{"formula": "a-Si3N4 surface bearing 4.3 NH2 groups and 4.3 NH groups per nm²", "case": "tricarbonyl(cycloheptatriene)molybdenum adsorbed on a full inhibitor layer of butanal (bound by butanal → C4H8O*; 0.9 per nm²), 1.16 nm² cell", "xc": "r2SCAN+rVV10", "remark": "one patch of a glass that a learned potential made; the slab has a lower form", "minimum H(molecule)–N(surface) distance [Å]": 2.44, "vertical distance of the precursor's Mo above the undisturbed layer's highest heavy atom [Å]": -1.2, "net Bader charge of the adsorbed molecule [e]": -0.03}
{"formula": "MoF6 on unpassivated C54-TiSi2(001)", "case": "coverage 0.64 per nm², reacted: split into MoF4 (on Si and Ti) and 2 × F (on Ti), 2 Mo-F bonds opened", "xc": "r2SCAN+rVV10", "remark": "not checked against measurements; the thin slab distorts; the surface is metastable, as it has a lower form; other products may be lower", "energy of reactive adsorption from the gas phase, negative for exothermic adsorption [eV]": -7.18}
{"formula": "baddeleyite-type hafnia", "case": "vacancy–Sn complex (V(O)–Sn(Hf)), charge -1, spin 1/2, on the O site with 3 Hf at a mean 2.08 Å, about C1 symmetry, nucleus: O with 3 Hf at 2.08 to 2.14 Å, 2.89 Å from the atom with the most spin", "xc": "r2SCAN on HSE06 geometries", "¹⁷O quadrupolar coupling constant CQ [MHz]": 1.93, "∫(ρ↑ − ρ↓) dV over the atom's Voronoi cell [electrons]": 0.030}
{"formula": "3C-silicon carbide", "case": "substitutional Na impurity at the C site (Na(C)), charge +3, Na relaxed off the site, no free-carrier scattering, 1e20 defects/cm³", "xc": "PBEsol (partly with r2SCAN force constants) + T-matrix and Boltzmann transport", "remark": "the same calculation in r2SCAN missed its lab check on dopants that give free carriers; the defect's scattering is probably a little low; from a small supercell, whose images affect the defect strongly; rough, as a distortion around the defect is nearly unstable", "reduction in lattice thermal conductivity at 300 K [%]": 70, "thermal resistivity increment ΔW (300 K) [m K/kW]": 4.7}